DFT results

According to r2SCAN+rVV10, Zn2Mg7As2Te6 (P-3m1) has a ρ_calc of 4.99 g/cm3, an E_hull (compound itself excluded from the hull) of 21 meV atom⁻¹ and a crystal binding energy relative to isolated atoms of 3.02 eV/atom.

According to r2SCAN, TiScC (R-3m) has a bulk modulus K of 111 GPa.

At the r2SCAN level, SnBe2SiN4 (I-4) shows an atomic volume of 9.6 Å^3/atom.

At the r2SCAN+rVV10 level, Nb20Cs4S41 (R3m) shows a ρ_calc of 3.80 g/cm3, an E_hull (compound itself excluded from the hull) of 9 meV atom⁻¹, a crystal binding energy relative to isolated atoms of 5.39 eV/atom and a total density of states (TDOS) at E_F of 0.27 per eV per atom.

At the r2SCAN level, Au6CuPt (Fm-3m) shows a shear modulus μ of 29 GPa and a Young's modulus of 81 GPa.

According to r2SCAN, TiTeO5 (P2_1/c) has a ρ_calc of 5.46 g/cm3, an E_hull (compound itself excluded from the hull) of 17 meV atom⁻¹ and a crystal binding energy relative to isolated atoms of 4.96 eV/atom.

At the HSE06 level, CdSnBr4 (C2/m) shows a computed energy gap of 2.96 eV.

According to r2SCAN, a (010)-oriented surface of CaSr2Li2Na2Si2N6 (Cm) has a VBM depth below vacuum of 2.18 eV.

At the r2SCAN+D4 level, Nb4Ti2N3Cl6 (C2/m) shows a ρ_calc of 4.82 g/cm3, an E_hull (compound itself excluded from the hull) of 76 meV atom⁻¹ and a total density of states (TDOS) at E_F of 0.34 per eV per atom.

At the HSE06 level, Cd3HgO4 (I-42m) shows a computed minimum direct band gap of 0.48 eV and a computed band gap in the presence of spin-orbit coupling of 0.43 eV.

According to HSE06, WIn2O6 (P321) has a ΔH_f of -1.83 eV/atom.

At the r2SCAN level, Mg4BaSi2 (P4_2/mnm) shows an atomic volume of 23.8 Å^3/atom.

At the HSE06 level, SnCaF6 (P2_1/c) shows a computed energy gap of 7.90 eV.

At the BEEF-vdW level, NiScNd (Pnma) shows an atomic volume of 22.6 Å^3/atom.

At the r2SCAN level, Pd5Fe (Cmmm) shows an elongation ratio of the Wulff shape of 1.01, a degree of flatness of the equilibrium particle shape of 1.06, a weighted surface energy of the Wulff shape of 1.66 J/m^2, an energy of formation for a particle 5 nanometres in size of 0.058 eV/atom and a sphericity Ψ of the equilibrium particle shape of 0.94.

According to PBEsol, NbNaO2 (R-3m) has a ΔH_f of -2.12 eV/atom.

At the vdW-DF-cx level, Ru2LaSi (Cmcm) shows a ρ_calc of 8.22 g/cm3, an E_hull (compound itself excluded from the hull) of 34 meV atom⁻¹ and a total density of states (TDOS) at E_F of 0.65 per eV per atom.

At the r2SCAN+rVV10 level, CaBa4TeO8 (Cmmm) shows a ΔH_f of -2.73 eV/atom.

According to G0W0 from r2SCAN, AlNa5O4 (Pmmn) has a computed spin-orbit-corrected G0W0 minimum direct gap of 5.49 eV and a computed offset of the smallest direct gap above the band gap in G0W0 with SOC of 0.00 eV.

At the HSE06 level, ThAgAsO (P4/mmm) shows a computed energy gap of 0.00 eV.

At the HSE06 level, Cu5NiCa6As6 (Amm2) shows a computed energy gap of 0.00 eV.

At the r2SCAN level, Nb6AsSeS6 (P-6) shows a bulk modulus K of 90 GPa.

At the r2SCAN level, Cu10Pt13Na10Cs2 (C2/m) shows an atomic volume of 19.0 Å^3/atom.

According to r2SCAN, a (311)-oriented surface of AlCo2Sc (Fm-3m) has a work function Φ of 3.49 eV.